{"formula": "RbCuB2F8", "sg": "No. 148", "xc": "r²SCAN", "heat of formation [eV atom⁻¹]": -2.81}
{"formula": "IrCrAlO6", "sg": "No. 102", "xc": "r²SCAN+U", "heat of formation [eV atom⁻¹]": -2.00}